{"compound": "YScAlN3(11-20)", "space_group": "P3m1", "system": "4.7 Å thick", "method": "LDA", "electron affinity χ [eV]": 3.12}
{"compound": "θ-Al2O3(100)", "space_group": "C2/m", "system": "17.4 Å thick", "method": "HSE06@PBE", "electron affinity χ [eV]": 1.92, "observed": "Al2O3 (phase not stated): electron affinity 1.35 eV"}